Computed values

[rev-vdW-DF2] RuO(tmm) adsorbed on Ru(0001), tmm: trimethylenemethane: shortest Ru(adsorbate)–Ru(surface) bond length = 2.36 angstrom, shortest interfacial C–Ru bond, adsorbate C to surface Ru = 2.18 angstrom, shortest interfacial O–Ru bond, adsorbate O to surface Ru = 1.99 angstrom, d_C–C of the adsorbed species = 1.47 angstrom, internal Ru-C bond length of the adsorbate = 2.10 angstrom, internal Ru-O bond length of the adsorbate = 1.84 angstrom